When PdPt₃S₄ [C2/m] is calculated with optB88-vdW, the DOS within ~0.2 eV of EF is 0.473 states/eV per atom.
We ran DFT-PBEsol on NaBaSF [P4/nmm] and found that its computed band gap is 3.26 eV.
When CuAuSn [I4/mmm] is calculated with MACE-MPA-0 (machine-learned potential), the mean atomic volume is 18.9 Å³/atom.
We ran DFT-PBEsol on Mg₄Bi [P-3m1] (remark: without LO-TO splitting) and found that its highest phonon wavenumber at q = 0 (without LO–TO splitting) is 255 cm^-1.
When Cd₄ZnS₃Se₂ [R3m] is calculated with PET-OMAD-S (machine-learned potential), the Hill shear modulus is 17.82 GPa, the Young's modulus (Voigt–Reuss–Hill average) is 48.53 GPa, the second-order elastic constant C11 is 86.77 GPa, the second-order elastic constant C12 is 45.63 GPa, the second-order elastic constant C13 is 41.07 GPa and the second-order elastic constant C33 is 97.46 GPa.
When Zr₃Mo₃C₄ [C2] is calculated with DFT-PBEsol, the resistivity ρ at 300 K is 92.9 μΩ cm.
When RaAuTeF [P4/nmm] is calculated with DFT-r2SCAN (remark: without LO-TO splitting), the highest phonon wavenumber at q = 0 (without LO–TO splitting) is 224 cm^-1.
When TaRuSb [F-43m] is calculated with DFT-r2SCAN, the ΔEf is -0.46 eV/atom.
When Si₃C [P-3m1] (uniaxially strained by +3% along [11-20]) is calculated with HSE12s, the lowest q = 0 optical phonon frequency ν_opt (minus sign if imaginary) is 86.46 cm^-1.
When MgScPt [I4mm] is calculated with DFT-PBEsol, the DOS within ~0.2 eV of EF is 0.345 states/eV per atom, the Fermi velocity averaged over the Fermi surface is 5.036 10⁵ m/s, the Hill shear modulus is 36.82 GPa, the Young's modulus (Voigt–Reuss–Hill average) is 96.73 GPa, the second-order elastic constant C11 is 132.4 GPa and the second-order elastic constant C12 is 93.88 GPa.
When ZrSeS [P2/m] is calculated with DFT (LDA), the mean atomic volume is 22.4 Å³/atom.
We ran AM05 on TiPd2 [I4/mmm] (-3% uniaxial strain along [001]) and found that its DOS within ~0.2 eV of EF is 0.700 states/eV per atom, its Fermi velocity averaged over the Fermi surface is 3.192 10⁵ m/s, its E(ε) − E(0) is 7.158 meV per atom and its uniaxial normal stress (compression negative) is -5.325 GPa.
We ran DFT-PBEsol on Sn₃AsO₄F₃ [R3] and found that its static dielectric constant κ is 18.2.
When YScCS [R3m] is calculated with PET-OMat-S (machine-learned potential), the ΔEf is -1.32 eV/atom.
When ZnNiP [P4/nmm] is calculated with DFT-r2SCAN, the resistivity ρ at 300 K is 20.2 μΩ cm.
When K2BeGeTe4 [I-4] (+1% biaxial strain in the (001) plane) is calculated with DD-r2SCANH, the computed Eg^dir is 2.363 eV.